Simulation summary

Si dangling bond back-bonded to three C atoms near the interface of SiO₂ on the polar (0001) and (000-1) faces of 4H-SiC, 0.8 Å into the 4H-SiC from interface 1, the Si face, (0001), of 4H-SiC against SiO2, total charge +1, reaction: Si-H + H on an anion → bare Si + H2 by r2SCAN (remark: one path at one site in one model; the H2 is bound to the site; the same calculation in HSE06 missed its lab check) → energy of the initial state relative to the neutral dangling bond alone, H2 in the gas and a hole at the valence edge of 4H-SiC -1.46 eV, energy of the transition state relative to the neutral dangling bond alone, H2 in the gas and a hole at the valence edge of 4H-SiC -0.66 eV, energy of the final state relative to the neutral dangling bond alone, H2 in the gas and a hole at the valence edge of 4H-SiC -0.95 eV